First-principles data

formula & symmetry & case & theory & remark & formation energy from the elements [eV per atom] \\
\hline
triclinic As1 In4 Na4 P3 & P1 & - & SevenNet-l3i5 (machine-learned potential) & - & -0.3 \\
orthorhombic As3 Ba4 Sb1 Y4 & Amm2 & - & PBEsol & - & -0.9 \\
Cs2LaAgI6 & P-3m1 & - & PBEsol & - & -1.5 \\
orthorhombic Hg5 Se2 Te3 & Imm2 & - & r2SCAN & - & -0.2 \\
Ta3Ti2V2C7 & R-3m & - & PET-OMAD-S (machine-learned potential) & - & -0.7 \\
monoclinic Cd1 Hg1 Se2 Te2 Zn2 & Pm & - & PBEsol & - & -0.4 \\
orthorhombic Si1 Te1 & Cmc2$_{1}$ & 2D sheet, 1 layer & optPBE-vdW & - & 0.1 \\
tetragonal Al2 Hf3 & P4$_{2}$/mnm & - & PBEsol & - & -0.3 \\
Hf2Zn & I4/mmm & - & r²SCAN+SOC & doubtful: it includes the strain energy of another functional's geometry & -0.2 \\
trigonal La1 O6 Pt1 Sb1 & P312 & - & PBEsol & - & -1.8 \\
cubic As1 Mg1 Pt1 & F-43m & - & LDA & doubtful: it includes the strain energy of another functional's geometry & -0.6 \\
tetragonal Mo2 Pt12 W1 & I4/m & - & PBEsol & - & -0.3 \\
LiGaS2 & I-42d & - & PBEsol & - & -1.0 \\
tetragonal Fe1 Mn1 Sn4 & I422 & - & PBEsol & - & -0.1 \\
trigonal In6 Pt1 Sr2 & P-3m1 & - & SCAN+rVV10 & doubtful: it includes the strain energy of another functional's geometry & -0.6 \\
monoclinic S1 Sc1 Se1 & P2$_{1}$ & - & HSE06 & doubtful: it includes the strain energy of another functional's geometry & -1.6 \\
hexagonal C1 Mo2 Ta1 & P6$_{3}$/mmc & - & r²SCAN+SOC & - & -0.1 \\
Cu4Ge2SeS5 & P1 & - & TM & doubtful: it includes the strain energy of another functional's geometry & -0.3 \\
InAlSe3 & R3m & sheet, 1 layer & LDA & - & -0.6 \\
tetragonal Mn2 Ni1 Re1 Si4 Y2 & I-4 & - & PBEsol & doubtful & -0.7 \\
tetragonal O8 Sn3 Zr1 & I-42m & - & MACE-MPA-0 (machine-learned potential) & - & -2.1 \\
tetragonal N5 Ta4 & I4/m & - & PBEsol & - & -1.3 \\
HfSn2S6 & P-31m & - & r²SCAN+D3(BJ) & - & -1.0 \\
tetragonal Mn2 P2 Zr1 & I4/mmm & - & r2SCAN & doubtful: it includes the strain energy of another functional's geometry & -0.7 \\